formula  case  method  remark  average carbon–copper distance for the bonds that attach the adsorbate to the surface [Å]  average nitrogen–copper distance for the bonds that attach the adsorbate to the surface [Å]  average Bader partial charge of the largest surface-bound fragment of a molecule [e]  supercell dipole moment change from the uninhibited surface, positive when the positive end points to the vacuum [e Å]
clean (111) facet of Cu  full inhibitor layer of (dimethylamino)trimethylsilane (bound by SiMe3(NMe2) → SiC5H14N* + ½ H2), 1.48 nm² cell, 2.7 molecules per nm²  r2SCAN+rVV10  the full layer is unfavourable at 200 °C and 100 Pa; the full layer's count is a toss-up; this layer may not form  2.17  2.19  -0.25  1.52